{"formula": "monoclinic Rb₃LaPu₂Te₆", "sg": "C2/m", "xc": "r2SCAN+rVV10", "enthalpy of formation [eV/atom]": -1.6}
{"formula": "orthorhombic Ca₇SiN₆", "sg": "Pbcn", "xc": "r²SCAN", "enthalpy of formation [eV/atom]": -1.2}
{"formula": "tetragonal magnesium tetraphosphide", "sg": "P4₁2₁2", "xc": "r²SCAN", "enthalpy of formation [eV/atom]": -0.4}
{"formula": "beta-Na₂CuP₂O₇", "xc": "r2SCAN+U", "enthalpy of formation [eV/atom]": -2.3}
{"formula": "tetragonal CaLaBi₆", "sg": "P4/mmm", "xc": "r2SCAN+rVV10", "enthalpy of formation [eV/atom]": -0.5}
{"formula": "trigonal CsPmMnBr₆", "sg": "P312", "xc": "r2SCAN+U+rVV10", "enthalpy of formation [eV/atom]": -1.8}
{"formula": "Ir4Zn", "sg": "I4/m", "xc": "r²SCAN", "enthalpy of formation [eV/atom]": -0.1}
{"formula": "CsYbP2O7", "sg": "P21/c", "xc": "r²SCAN", "enthalpy of formation [eV/atom]": -2.8}
{"formula": "tetragonal Ba₂Au₄Ga₃Si", "sg": "P4̄m2", "xc": "r²SCAN", "enthalpy of formation [eV/atom]": -0.6}
{"formula": "tetragonal CaCo₂Ge₂", "sg": "I4/mmm", "xc": "r²SCAN", "enthalpy of formation [eV/atom]": -0.4}
{"formula": "rhombohedral Ba₂CuSi", "sg": "R3m", "xc": "r2SCAN+rVV10", "enthalpy of formation [eV/atom]": -0.3}
{"formula": "hexagonal Li₂Au₂GaGe", "sg": "P6̄m2", "xc": "r²SCAN", "enthalpy of formation [eV/atom]": -0.4}
{"formula": "cubic ScMg₃", "sg": "Fm3̄m", "xc": "r²SCAN", "enthalpy of formation [eV/atom]": 0.0}
{"formula": "monoclinic Ca₃Ga₂Ge₂", "sg": "C2/m", "xc": "r²SCAN", "enthalpy of formation [eV/atom]": -0.6}
{"formula": "Ru4Rh7Pt", "sg": "P-1", "xc": "r²SCAN", "enthalpy of formation [eV/atom]": 0.0}
{"formula": "cubic MnRuRhSb", "sg": "F4̄3m", "xc": "r²SCAN", "enthalpy of formation [eV/atom]": -0.4}
{"formula": "rhombohedral Rb₃Pm₃PaS₈", "sg": "R3̄m", "xc": "r2SCAN+rVV10", "enthalpy of formation [eV/atom]": -2.1}
{"formula": "cubic ordered Ta₀.₅Nb₀.₅Fe", "sg": "Fm3̄m", "xc": "r²SCAN", "enthalpy of formation [eV/atom]": 0.0}
{"formula": "tetragonal Pd₅AuAs", "sg": "P4/mmm", "xc": "r²SCAN", "enthalpy of formation [eV/atom]": -0.3}
{"formula": "Rb3Au2I", "sg": "I4/mmm", "xc": "r²SCAN", "enthalpy of formation [eV/atom]": -0.7}
{"formula": "La6In2CN", "sg": "Fm-3m", "xc": "r²SCAN", "enthalpy of formation [eV/atom]": -0.8}
{"formula": "tetragonal Y₂Ir₃GaSi₄", "sg": "P4̄m2", "xc": "r²SCAN", "enthalpy of formation [eV/atom]": -0.9}
{"formula": "tetragonal Cs₂AuICl₆", "sg": "I4/mmm", "xc": "r2SCAN+rVV10", "enthalpy of formation [eV/atom]": -1.2}
{"formula": "trigonal CsSrBiBr₆", "sg": "P312", "xc": "r2SCAN+rVV10", "enthalpy of formation [eV/atom]": -1.6}